With ωB97M-V//ωB97X-D3(BJ), we obtain for the gas-phase reaction HfCpCl3 + HOSiH2OSiH2OH → Hf(OSiH2OSiH2OH)CpCl2 + HCl (second reactant: a molecular model of a pair of neighbouring silanols; surface modeled: silica) (remark: not checked against measurements; the new group bends back onto the metal, which a surface may not allow) a reaction enthalpy at 298 K of -25.5 kJ/mol and a Gibbs energy of reaction at 100 °C and 1 bar of 1.2 kJ/mol.
Calculations on the gas-phase dissociative ionization e⁻ + RhCp(vtms)(CO) → Rh(vtms)(CO)⁺ (rearranged) + Cp + 2 e⁻ (vtms: vinyltrimethylsilane) with r²SCAN-D4//ωB97X-D3(BJ) (remark: not checked against measurements) yield a thermochemical threshold energy at 0 K of 9.87 eV.
With PBEsol ΔSCF on r²SCAN+rVV10 geometries, we obtain for a C atom (in C16H40N4Ta, which has no bond to the surface; bonded to N and 3 C) of reacted Ta(NtBu)(NEt2)3 (turned into C16H40N4Ta (with H from the slab, with no bond to the surface)) on β-Si3N4(0001) with 6.0 OH and 6.0 NH per nm² (coverage 0.67 per nm²) (remark: not checked against measurements; the surface is metastable, as it has a lower form; other products may be lower) a core-level C 1s binding-energy shift (relative to C bonded to N and 3 C in gaseous Ta(NtBu)(NEt2)3) of 1.10 eV.
With r²SCAN, we obtain for an ordered alloy with Y on 1 of 8 In sites in InP (space group F-43m) (neutral In7YP8 cell of symmetry F-43m, in tension along [111], other stresses relaxed) (remark: not checked against measurements; earlier instabilities weren't tested) an ideal tensile strength (first peak of the true stress) of 10.7 GPa, an engineering tensile strain at the peak stress of 15.8 % and a change in the ideal tensile strength from the pure host's of -15.0 %.
With r²SCAN, we obtain for an O atom (bonded to 4 Zn; 3.58 Å from the defect) at an O vacancy (charge 0; the missing O was bonded to 5 Zn; nearest metals Zn at 1.9 Å, Zn at 2.0 Å, Zn at 2.1 Å, Zn at 2.4 Å and Zn at 2.6 Å) in amorphous Ga-Zn mixed oxide with a molar Ga-to-Zn ratio of 1:5 (remark: such values missed their lab check; a learned potential made the glass) a quadrupole coupling C_Q of ¹⁷O of -2.59 MHz and a field-gradient asymmetry η of 0.58.
Calculations on the reaction WO2Cl2(g) + CH3OH(g) → W(s) + CO2(g) + 2 HCl(g) + H2O(g) with rev-vdW-DF2 (remark: this method missed its lab check, putting depositions too far uphill) yield an electronic reaction energy of 1.59 eV, a reaction free energy with each gas at 1 bar (200 °C) of 0.27 eV, a reaction free energy with each gas at 1 bar (300 °C) of 0.03 eV and a reaction free energy with each gas at 1 bar (400 °C) of -0.21 eV.
With rev-vdW-DF2//r²SCAN+rVV10, we obtain for the reaction Te (adatom) + Si (top layer) → Te (top layer) + Si (adatom) (an adatom's exchange into the top layer) on bare Si(001)-(2×1) surface, biaxial strain +3.0% (2.51 nm² surface cell) (remark: not checked against measurements; a bare dimer is flat rather than buckled in some state; its electronic state is in doubt; on this stretched face a flat dimer may be lower) an activation barrier (largest rise from a minimum to a saddle) of 1.85 eV.
Calculations on a N atom occupying an O lattice site paired with a Mo atom occupying an In lattice site in bixbyite diindium trioxide (space group No. 206) (charge +1, spin 1/2, on the In site with 6 O at a mean 2.19 Å, about C1 symmetry, nucleus: In with 6 O at 2.12 to 2.24 Å, 3.95 Å from the atom with the most spin) with PBEsol on HSE06 geometries (remark: not a gapped ground state in this method) yield a quadrupole coupling eQVzz/h of ¹¹⁵In of -121 MHz and a net spin on the atom (in its Voronoi cell) of 0.005 electrons.